Calculated properties

## InGaZnO4 [P2/m], N replacing O, cation-ordered structure, O site coordinated by 3 In + 1 Zn (mean distance 2.12 Å), total magnetic moment 0 μB for q = +5 and 1 μB for q = +4
r2SCAN + one-dimensional multiphonon theory with HSE06 coupling results
remark: it has rearranged away from the named sites; a lower electronic state was found; an unsure charge correction; one charge would lose its carrier to a band; from an extrapolated curve; other routes probably dominate; depends on where the coupling is taken; such values missed their lab check badly, and real capture can be far faster
direct multiphonon electron capture cross-section at 300 K, charge state +5: 2.7e-17 cm²

## β-SiC, Si vacancy, total magnetic moment 1 μB for q = +1 and 0 μB for q = 0
DD-r2SCAN + one-dimensional multiphonon theory with HSE06 coupling results
remark: the same atoms are lower as another defect; may be a broken-symmetry spin state; the spin is unsure; from an extrapolated curve; such values missed their lab check badly, and real capture can be far faster
direct NMP hole capture cross section, 300 K, charge state 0: 1.3e-14 cm²

## monoclinic HfO2 [P21/c], interstitial O, net spin 1 μB at charge -1 and 0 μB at charge -2
r2SCAN + one-dimensional multiphonon theory with HSE06 coupling results
remark: one charge is never the lowest (negative U); the host also self-traps holes; from an extrapolated curve; other routes probably dominate; near or past the s-wave limit, so it only shows fast capture; such values missed their lab check badly, and real capture can be far faster
direct NMP hole capture cross section, 300 K, charge state -2: 1.8e-14 cm²

## zinc-blende SiGe [F-43m], interstitial Co, an ordered alloy, net spin 2 μB at charge +1 and 3 μB at charge 0
r2SCAN + one-dimensional multiphonon theory with HSE06 coupling results
remark: other routes probably dominate; such values missed their lab check badly, and real capture can be far faster
direct multiphonon electron capture cross-section at 300 K, charge state +1: 6.6e-15 cm²

## beta-Si3N4 [P63/m], vacancy–Si complex (V_N–Si_N), 3-fold Si-coordinated N site (mean distance 1.74 Å) and 3-fold Si-coordinated N site (mean distance 1.74 Å), total magnetic moment 0 μB for q = 0 and 1 μB for q = -1, metastable configuration for q = 0
HSE06 + one-dimensional multiphonon theory results
remark: one charge is never the lowest (negative U); from an extrapolated curve; other routes probably dominate; such values missed their lab check badly, and real capture can be far faster
direct NMP hole capture cross section, 300 K, charge state -1: 6.3e-24 cm²
direct NMP hole capture cross section, 150 K, charge state -1: 2.7e-24 cm²
direct NMP hole capture cross section, 450 K, charge state -1: 2.5e-23 cm²
direct multiphonon rate coefficient for hole capture at T = 300 K into the defect with initial charge q = -1: 7.3e-17 cm³/s
apparent activation energy Eσ for hole capture at charge -1, from the cross-section near 300 K: 0.06 eV

## GaN, F replacing N, total magnetic moment 0 μB for q = +2 and 1 μB for q = +1
DD-r2SCAN + one-dimensional multiphonon theory with HSE06 coupling results
remark: one charge is never the lowest (negative U); one vibration describes it poorly; from an extrapolated curve; near or past the s-wave limit, so it only shows fast capture; such values missed their lab check badly, and real capture can be far faster
direct multiphonon electron capture cross-section at 300 K, charge state +2: 1.4e-12 cm²

## Si, O–vacancy complex (O_i–V_Si), total magnetic moment 1 μB for q = +1 and 0 μB for q = 0
r2SCAN + one-dimensional multiphonon theory with HSE06 coupling results
remark: a lower electronic state was found; one charge would lose its carrier to a band; such values missed their lab check badly, and real capture can be far faster
direct NMP hole capture cross section, 300 K, charge state 0: 7.9e-18 cm²

## α-Al2O3, P replacing Al, total magnetic moment 0 μB for q = 0 and 1 μB for q = -1
HISS + one-dimensional multiphonon theory with HSE06 coupling results
remark: from an extrapolated curve; such values missed their lab check badly, and real capture can be far faster
direct multiphonon electron capture cross-section at 300 K, charge state 0: 1.9e-17 cm²

## beta-Ga2O3 [C2/m], Hg on Ga's site, on the Ga site with 6 O neighbours at a mean 2.00 Å, net spin 1 μB at charge 0 and 0 μB at charge -1
HSE06 + one-dimensional multiphonon theory results
remark: the host also self-traps holes; from an extrapolated curve; other routes probably dominate; near or past the s-wave limit, so it only shows fast capture; such values missed their lab check badly, and real capture can be far faster
direct NMP hole capture cross section, 300 K, charge state -1: 1.7e-15 cm²
direct NMP hole capture cross section, 150 K, charge state -1: 1.4e-15 cm²
direct NMP hole capture cross section, 450 K, charge state -1: 2.6e-15 cm²
direct multiphonon rate coefficient for hole capture at T = 300 K into the defect with initial charge q = -1: 1.1e-08 cm³/s
apparent activation energy Eσ for hole capture at charge -1, from the cross-section near 300 K: 0.02 eV

## wurtzite ZnO [P63mc], N on O's site, net spin 2 μB at charge +1 and 1 μB at charge 0
HSE06 + one-dimensional multiphonon theory results
remark: one charge is never the lowest (negative U); near or past the s-wave limit, so it only shows fast capture; such values missed their lab check badly, and real capture can be far faster
direct NMP hole capture cross section, 300 K, charge state 0: 2.4e-14 cm²
direct NMP hole capture cross section, 150 K, charge state 0: 3.2e-14 cm²
direct NMP hole capture cross section, 450 K, charge state 0: 2e-14 cm²
direct multiphonon rate coefficient for hole capture at T = 300 K into the defect with initial charge q = 0: 2.1e-07 cm³/s
apparent activation energy Eσ for hole capture at charge 0, from the cross-section near 300 K: -0.01 eV

## α-quartz SiO2 [P3221], Mg on Si's site, net spin 1 μB at charge +1 and 0 μB at charge 0
HISS + one-dimensional multiphonon theory with HSE06 coupling results
remark: it has rearranged away from the named sites; the same atoms are lower as another defect; the carrier changes its orbital on the way; from an extrapolated curve; such values missed their lab check badly, and real capture can be far faster
direct NMP hole capture cross section, 300 K, charge state 0: 2.6e-15 cm²

## AlN, N antisite on the Al site, total magnetic moment 1 μB for q = -1 and 2 μB for q = -2
HISS + one-dimensional multiphonon theory with HSE06 coupling results
remark: the carrier changes its orbital on the way; one vibration describes it poorly; from an extrapolated curve; such values missed their lab check badly, and real capture can be far faster
direct multiphonon electron capture cross-section at 300 K, charge state -1: 1.6e-20 cm²

## monoclinic ZrO2 [P21/c], Re replacing Zr, total magnetic moment 3 μB for q = 0 and 2 μB for q = -1
DD-r2SCAN + one-dimensional multiphonon theory with HSE06 coupling results
remark: from an extrapolated curve; near or past the s-wave limit, so it only shows fast capture; such values missed their lab check badly, and real capture can be far faster
direct multiphonon electron capture cross-section at 300 K, charge state 0: 2.7e-14 cm²

## zinc-blende InP [F-43m], Ga on P's site, net spin 0 μB at charge +4 and 1 μB at charge +3, in a metastable form at charge +3
HISS + one-dimensional multiphonon theory with HSE06 coupling results
remark: it has rearranged away from the named sites; one charge is never the lowest (negative U); such values missed their lab check badly, and real capture can be far faster
direct NMP hole capture cross section, 300 K, charge state +3: 1.9e-18 cm²

## GaP, Au replacing Ga, total magnetic moment 3 μB for q = +1 and 2 μB for q = 0
HISS + one-dimensional multiphonon theory with HSE06 coupling results
remark: the spin is unsure; such values missed their lab check badly, and real capture can be far faster
direct NMP hole capture cross section, 300 K, charge state 0: 3e-14 cm²